r²SCAN+rVV10 gives the reaction Al(C2H5)3* → Al vacancy + Al(C2H5)3(g) at a top Al atom (originally bonded to 6 F) on α-AlF3(01-12) at its sixfold site (1.92 nm² cell) (remark: not checked against measurements; a state may be metastable) an etch product desorption energy of 3.00 eV.
ωB97M-V//r²SCAN+rVV10 gives the reaction Hf(C2H5)3* + F* → Hf vacancy + HfF(C2H5)3(g) at a top Hf atom (originally bonded to 6 F) on amorphous HfOF2 (1.39 nm² cell) (remark: not checked against measurements; one site of one small amorphous model) an etch product desorption energy of 3.02 eV.
ωB97M-V//r²SCAN+rVV10 predicts that the reaction Zr(CO)2* + 4 F* → Zr vacancy + ZrF4(CO)2(g) at a top Zr atom (originally bonded to 6 F) on a-ZrF4 (1.39 nm² cell) (remark: not checked against measurements; one site of one small amorphous model) has an etch product desorption energy of 3.10 eV.
RPBE//r²SCAN+rVV10 gives the reaction Sc(hfac)3* + 3 H* (on O) → Sc vacancy holding 3 H + Sc(hfac)3(g) at a top Sc atom (originally bonded to 5 O) on bare (111) facet of bixbyite-structured Sc2O3 (1.67 nm² cell) (remark: not checked against measurements; a state may be metastable; crowded by its periodic images; the last uptake includes an O atom's return to its site) an etch product desorption energy of 0.22 eV.
HSE06-D3(BJ)//r²SCAN+rVV10 gives the reaction Sn(CF3COO)4* → Sn vacancy + Sn(CF3COO)4(g) at a top Sn atom (originally bonded to 5 O and 1 F) on SnO2(110) (rutile, fluorinated, F coverage 9.3 nm⁻²) (1.29 nm² cell) (remark: not checked against measurements; a state may be metastable; sensitive to the slab's thickness) an etch product desorption energy of 3.23 eV.
RPBE//r²SCAN+rVV10 gives the reaction Hf(OCH3)3* + F* → HfF(OCH3)3(g) at the added Hf atom (originally bonded to 6 F) on HfF4(100) surface with one added formula unit of HfF4 (1.52 nm² cell) (remark: not checked against measurements) an etch product desorption energy of -0.04 eV.
RPBE//r²SCAN+rVV10 predicts that the reaction Ba(CH3)2* → Ba vacancy + Ba(CH3)2(g) at a top Ba atom (originally bonded to 7 F) on BaF2(111) slab (1.48 nm² cell) (remark: not checked against measurements) has an etch product desorption energy of 3.47 eV.
ωB97M-V//r²SCAN+rVV10 predicts that the reaction La(dmae)2* + Cl* → La vacancy + LaCl(dmae)2(g) (dmae = 2-dimethylaminoethoxide) at a top La atom (originally bonded to 8 Cl) on LaCl3(10-10) (1.96 nm² cell) (remark: not checked against measurements) has an etch product desorption energy of 5.71 eV.
r²SCAN+rVV10 gives the reaction Ni(PMe3)* + 2 F* → Ni vacancy + NiF2(PMe3)(g) at a top Ni atom (originally bonded to 5 F) on NiF2(110) (1.20 nm² cell) (remark: not checked against measurements; a structure isn't fully relaxed; another spin state is close in energy) an etch product desorption energy of 6.28 eV.
rev-vdW-DF2//r²SCAN+rVV10 gives the reaction Y(CO)* + 3 F* → Y vacancy + YF3(CO)(g) at a top Y atom (originally bonded to 3 O and 3 F) on Y2O3(111) (bixbyite, Ia-3, fluorinated surface, 3.1 F/nm²) (1.94 nm² cell) (remark: not checked against measurements; a state may be metastable) an etch product desorption energy of 7.50 eV.
HSE06-D3(BJ)//r²SCAN+rVV10 gives the reaction HfCl3* + F* → Hf vacancy + HfFCl3(g) at a top Hf atom (originally bonded to 6 F; already out on the surface, 6.3 Å from its lattice site) on fluorinated m-HfO2(-111) with 18.3 F/nm² (in a rebuilt form of the surface, 1.31 nm² cell) (remark: not checked against measurements; the surface has many rebuilt forms, and lower ones may exist; the surface is metastable, as it has a lower form) an etch product desorption energy of 2.41 eV.
RPBE//r²SCAN+rVV10 predicts that the reaction Al(SCH3)2* + F* → Al vacancy + AlF(SCH3)2(g) at a top Al atom (originally bonded to 3 F and 3 O) on fluorinated α-Al2O3(0001) with 10.2×10¹⁴ F/cm² (in a rebuilt form of the surface, 1.37 nm² cell) (remark: not checked against measurements; the surface has many rebuilt forms, and lower ones may exist) has an etch product desorption energy of 3.12 eV.